DFT results

Cs3Pb2CuF9 (C2/m) / r2SCAN+U / dNN(Cu–F): 1.93 angstrom / dNN(Pb–F): 2.35 angstrom / dNN(Cs–F): 3.14 angstrom
PbZnBr4 (I41/amd) / r2SCAN+rVV10 / dNN(Zn–Br): 2.39 angstrom / dNN(Pb–Br): 3.07 angstrom
C4H10Cl2FeN2 (C2/c) / r2SCAN+rVV10 / dNN(N–H): 1.03 angstrom / dNN(H–C): 1.09 angstrom / dNN(N–Fe): 2.17 angstrom / dNN(H–Cl): 2.40 angstrom
Al1 Cu14 Pd1 (Amm2) / DFT-r2SCAN / shortest Cu–Cu distance: 2.51 angstrom / dNN(Pd–Al): 2.54 angstrom